First-principles data

[r2SCAN ΔSCF on HSE06 geometries] Si0.5Ge0.5(001)/SiO2 heterostructure with the Si0.5Ge0.5 epitaxially strained to Si, added B atom (bonded to 2 Si at 1.94 to 1.97 Å and 1 Ge at 2.07 Å; 1.1 Å into the Si0.5Ge0.5 from the interface) at a Si dangling bond (backed by two Si and one Ge, a centre of the Pb family) with B in place of the Si (charge -1; spin moment 1 μB; 1.1 Å into the Si0.5Ge0.5 from the interface) in a stack (remark: atoms' shifts narrowly missed their lab check; one small model of the interface; the alloy is an ordered stand-in; the mean of any spin-split line): core-level B 1s binding energy (from the valence band maximum of Si0.5Ge0.5, calibrated to one measured line) = 187.14 eV
[PBEsol ΔSCF on r2SCAN+rVV10 geometries] hydrogen-passivated Si(100)-2×1 surface with a single H on every dimer atom, B atom (in B2H5; bonded to 3 H and B, and to Si of the surface) of the adsorbed product of the step Si-H* + B2H6 → Si-B2H5* + H2, θ = 0.85 nm⁻² (remark: its lab check passed, but had no case like this; the product may have lower forms; less sure, as electrons probably drifted into a level that the hole pulls down): core-level B 1s binding energy (from the vacuum level of the adsorbate-free surface, calibrated to one measured line) = 194.75 eV
[HSE06 ΔSCF on r2SCAN+rVV10 geometries] α-cristobalite SiO2(101) surface with 4.9 single silanol groups per nm², B atom (bonded to 3 H, and to O of the surface) of intact adsorbed BH3, θ = 0.61 nm⁻² (remark: its lab check passed, but had no case like this): core-level B 1s binding energy (from the vacuum level of the adsorbate-free surface, calibrated to one measured line) = 194.76 eV
[HSE06 ΔSCF on r2SCAN+rVV10 geometries] clean (100) surface of MgO, B atom (bonded to 3 Cl, and to O of the surface) of intact adsorbed BCl3, θ = 0.71 nm⁻² (remark: its lab check passed, but had no case like this; a bond of the surface opens): core-level B 1s binding energy (from the vacuum level of the adsorbate-free surface, calibrated to one measured line) = 197.28 eV
[PBEsol ΔSCF on r2SCAN+rVV10 geometries] hydroxylated monoclinic ZrO2(-111), with 4.5 bridging OH per nm², B atom (in B2H6; bonded to 3 H, and to O of the surface) of reacted B2H6 (rearranged), coverage 0.75 per nm² (remark: its lab check passed, but had no case like this; other products may be lower): core-level B 1s binding energy (from the vacuum level of the adsorbate-free surface, calibrated to one measured line) = 195.30 eV
[r2SCAN ΔSCF on r2SCAN+rVV10 geometries] pristine (010) facet of Pnma NiSi (smallest lattice constant b), B atom (in B2H5; bonded to 3 H and B, and to Si and Ni of the surface) of reacted B2H6 (split into B2H5 (on Ni and Si) and H (on Si)), θ = 0.89 nm⁻² (remark: its lab check passed, but had no case like this; the thin slab distorts; the surface is metastable, as it has a lower form; other products may be lower): core-level B 1s binding energy (from the Fermi level, calibrated to one measured line) = 189.80 eV
[r2SCAN ΔSCF on r2SCAN+rVV10 geometries] bare Ru(0001), B atom (in BH2; bonded to 2 H, and to 3 Ru of the surface) of the adsorbed product of the step BH3 → BH2* + H*, coverage 0.99 per nm² (remark: its lab check passed, but had no case like this; the product may have lower forms): core-level B 1s binding energy (from the Fermi level, calibrated to one measured line) = 188.42 eV
[RPBE ΔSCF on r2SCAN+rVV10 geometries] clean Cu(111), B atom (in BBr2; bonded to 2 Br, and to 3 Cu of the surface) of reacted BBr3 (split into BBr2 (on Cu) and Br (on Cu)), θ = 1.14 nm⁻² (remark: its lab check passed, but had no case like this; other products may be lower): core-level B 1s binding energy (from the Fermi level, calibrated to one measured line) = 190.32 eV
[PBEsol ΔSCF on r2SCAN+rVV10 geometries] bare Rh(111), B atom (in B2H5; bonded to 3 H and B, and to 2 Rh of the surface; one of 2 alike) of reacted B2H6 (split into B2H5 (on Rh) and H (on Rh)), coverage 1.01 per nm² (remark: its lab check passed, but had no case like this; other products may be lower): core-level B 1s binding energy (from the Fermi level, calibrated to one measured line) = 189.19 eV
[r2SCAN ΔSCF on r2SCAN+rVV10 geometries] bare NiAl(110), B atom (bonded to 3 Cl, and to Ni of the surface) of intact adsorbed BCl3, coverage 1.08 per nm² (remark: its lab check passed, but had no case like this): core-level B 1s binding energy (from the Fermi level, calibrated to one measured line) = 191.21 eV
[PBEsol ΔSCF on r2SCAN+rVV10 geometries] clean Ge(100)-p(2×2) with buckled dimers, B atom (in B2H6; bonded to 3 H, and to Ge of the surface) of reacted B2H6 (rearranged), θ = 0.78 nm⁻² (remark: its lab check passed, but had no case like this; other products may be lower): core-level B 1s binding energy (from the vacuum level of the adsorbate-free surface, calibrated to one measured line) = 193.36 eV
[HSE06 ΔSCF on r2SCAN+rVV10 geometries] β-Si3N4(0001) (6.0 NH2/nm², 6.0 NH/nm²), B atom (bonded to 3 F, and to N of the surface) of intact adsorbed BF3, θ = 0.67 nm⁻² (remark: its lab check passed, but had no case like this): core-level B 1s binding energy (from the vacuum level of the adsorbate-free surface, calibrated to one measured line) = 197.52 eV
[PBEsol ΔSCF on r2SCAN+rVV10 geometries] gaseous borane (BH3), B atom (bonded to 3 H), single molecule in vacuum: core-level B 1s binding energy (from the vacuum level, calibrated to one measured line) = 198.19 eV, core-level B 1s binding-energy shift (relative to B bonded to 3 Cl in gaseous BCl3) = -1.79 eV
[r2SCAN ΔSCF on HSE06+D3(BJ) geometries] h-BN on monolayer MoS2, mean line of the regular B atoms inside the h-BN in a stack (remark: one small model of the interface): core-level B 1s binding energy (from the valence band maximum of monolayer MoS2, calibrated to one measured line) = 189.01 eV
[r2SCAN ΔSCF on r2SCAN+rVV10 geometries] bare Ir(111), B atom (in B2H3; bonded to 2 H and B, and to 2 Ir of the surface; one of 2 alike) of reacted B2H6 (split into B2H3 (on Ir) and 3 × H (on Ir)), coverage 0.98 per nm² (remark: its lab check passed, but had no case like this; other products may be lower): core-level B 1s binding energy (from the Fermi level, calibrated to one measured line) = 188.60 eV
[r2SCAN ΔSCF on r2SCAN+rVV10 geometries] (0001) surface of 4H-SiC with every top-layer Si atom terminated by a single OH, B atom (bonded to 3 F, and to O of the surface) of intact adsorbed BF3, θ = 1.02 nm⁻² (remark: its lab check passed, but had no case like this; an idealized termination): core-level B 1s binding energy (from the vacuum level of the adsorbate-free surface, calibrated to one measured line) = 199.40 eV